optB88-vdW//rev-vdW-DF2 run on step MoOCl4* + B* → MoOCl3* + BCl* on Mo(110) with a preadsorbed B coverage of 23.2 nm⁻², 1.12 nm² cell (remark: the same calculation in rev-vdW-DF2 missed its lab check on clean surfaces' barriers; an adsorbed state may be short-lived; the barrier may be too high, as the path starts above the reactants' lowest state; DFT didn't follow the whole path) finished: ETS − EIS, with the reactants adsorbed separately as the initial state = 1.06 eV
RPBE//rev-vdW-DF2 run on reaction Rh(C2H4)2(acac)* + H* → Rh(C2H4)2* + Hacac* on Rh(111), Hacac: acetylacetone (enol), acac: acetylacetonate (remark: only an estimate, as no saddle converged) finished: ETS − EIS, with the reactants adsorbed separately as the initial state = 0.68 eV
RPBE//rev-vdW-DF2 run on reaction dmpd* + O* → CH3C(CH)CHC(CH2)CH3* + OH* on Ru(10-15), dmpd: 2,4-dimethylpentadienyl finished: ETS − EIS, with the reactants adsorbed separately as the initial state = 1.86 eV